Simulation summary

GGA-PBEsol gives RhW₃ (space group Pm3̄m) a lowest ω_opt(Γ) (< 0 if imaginary) of 134.4 cm^-1.

r²SCAN predicts that ScInAl2N4 (space group P2/m) (at 2 GPa) has a lowest ω_opt(Γ) (< 0 if imaginary) of 159.6 cm^-1, an average κL at 300 K of 15.97 W/m·K and an average κL at 300 K (isotopically pure) of 15.98 W/m·K.

LDA gives ordered Hf₀.₅Ti₀.₅Sn (space group P4/mmm) a lowest ω_opt(Γ) (< 0 if imaginary) of 99.65 cm^-1.

HSE06+D3(BJ) predicts that dehydroxylated pyrophyllite (Al₂Si₄O₁₁) (space group P1̄) has a lowest ω_opt(Γ) (< 0 if imaginary) of 79.59 cm^-1.

GGA-PBEsol predicts that YAu2Al (space group Fm-3m) has a lowest ω_opt(Γ) (< 0 if imaginary) of 65.99 cm^-1.

r²SCAN gives ScZr4Cd (space group Cmmm) (on the lattice of ScZr4In) a lowest ω_opt(Γ) (< 0 if imaginary) of 92.37 cm^-1.

HSE06 predicts that Au₉Pd₂Li (space group P3̄m1) has a lowest ω_opt(Γ) (< 0 if imaginary) of 48.29 cm^-1.

HSE06 predicts that ScLaS₂ (space group P4/mmm) has a lowest ω_opt(Γ) (< 0 if imaginary) of 100.8 cm^-1.

MACE-MPA-0 (machine-learned potential) predicts that SnPdY₂ (space group Amm2) has a lowest ω_opt(Γ) (< 0 if imaginary) of 71.13 cm^-1.

r2SCAN+D4 gives In3Al2P5 (space group I-4m2) (+2% biaxial strain in the (001) plane) a lowest ω_opt(Γ) (< 0 if imaginary) of 60.30 cm^-1, a mean clamped-ion dielectric constant of 8.670 and a long-wavelength index of refraction (isotropic average) of 2.945.

PET-OMAD-S (machine-learned potential) predicts that BaAg2Ge2 (space group I4/mmm) has a lowest ω_opt(Γ) (< 0 if imaginary) of 44.17 cm^-1.

PET-OMat-S (machine-learned potential) gives InNb₂C MAX phase a lowest ω_opt(Γ) (< 0 if imaginary) of 65.26 cm^-1.

LDA gives GaLi₃ (space group Fm3̄m) (-2.4% biaxial strain in the (110) plane) a lowest ω_opt(Γ) (< 0 if imaginary) of 227.0 cm^-1.

r²SCAN predicts that ordered CdS₀.₅Se₀.₂₅Te₀.₂₅ (space group R3m) (+0.75% uniaxial strain along [1-100]) has a lowest ω_opt(Γ) (< 0 if imaginary) of 24.29 cm^-1.

r²SCAN gives In₂Ir (space group C2/m) (+3% biaxial strain in the (001) plane) a lowest ω_opt(Γ) (< 0 if imaginary) of 86.32 cm^-1.

LDA gives SnHgSe (space group Cmme) (+2% biaxial strain in the (001) plane) a lowest ω_opt(Γ) (< 0 if imaginary) of -53.68 cm^-1.